First-principles data

According to r2SCAN+rVV10, a Ru atom (bonded to 7 C, and to O of the surface) of intact adsorbed Ru(EtCp)2 on pristine (001) facet of m-HfO₂ (coverage 0.95 per nm²) (remark: the surface is metastable, as it has a lower form; partly dissociated, with a bond stretched by over 18%; a bond of the surface opens) has a shortest bond length Ru-C of 2.10 Å, a longest bond length Ru-C of 2.35 Å, a bond length Ru-O (to the surface) of 2.07 Å and a height above the adsorbate-free surface's top heavy atom of 1.9 Å.